Calculated properties

Q: What does r²SCAN+rVV10 give for In₃Ni₂CuMg₃ [P6̄2m, hexagonal]?
A: The density of states within about 0.2 eV of the Fermi level is 0.308 states/eV per atom.